Mg2Pd4InSb (R-3m, no. 166)
functional: r²SCAN
volume: 16.8 Å³ per atom

Ce3YN4 (Cmmm, no. 65)
functional: r²SCAN
volume: 15.9 Å³ per atom

LaBi2O4Se (P4/mmm, no. 123)
functional: r²SCAN
volume: 18.4 Å³ per atom

LiSiB (F-43m, no. 216)
functional: r²SCAN
volume: 10.4 Å³ per atom